[PBEsol] triclinic Ag2Hg2P2Se3S5 (#1) (remark: doubtful): average ε∞ = 8.937, static refractive index n(0) averaged over directions = 2.990
[PBEsol] orthorhombic Ga2Al2PAs3 (#42), (001) plane strained biaxially by +1.5%, remaining dimensions unchanged (remark: doubtful): average ε∞ = 11.25, static refractive index n(0) averaged over directions = 3.354
[PBEsol] SrCaLaTaO6 (Cm): average ε∞ = 4.504, static refractive index n(0) averaged over directions = 2.122
[r2SCAN] monoclinic MgZnSb2O7 (#5): average ε∞ = 3.442, static refractive index n(0) averaged over directions = 1.855
[r2SCAN+D4] monoclinic Cs2LaBiS4 (cesium lanthanum bismuth sulfide) (#10), same cell size and shape as Cs2LaBiSe4: average ε∞ = 5.310, static refractive index n(0) averaged over directions = 2.304
[r2SCAN+D3(BJ)] LiNbO3-type lithium tantalate, +0.8% (10-10) biaxial strain: average ε∞ = 4.606, static refractive index n(0) averaged over directions = 2.146 [measured: unstrained LiTaO3 (R3c): electronic permittivity 4.53 (single crystal, along c, 300 K, infrared reflectivity fit); unstrained LiTaO3 (trigonal, R3c): refractive index 2.176 (at 633 nm)]
[r2SCAN] Zr3GeO8 (I-42m): average ε∞ = 4.785, static refractive index n(0) averaged over directions = 2.187, signed birefringence (nε − nω) = -0.086
[r2SCAN] Zn2TiGeO6 (R3): average ε∞ = 5.070, static refractive index n(0) averaged over directions = 2.252, signed birefringence (nε − nω) = -0.048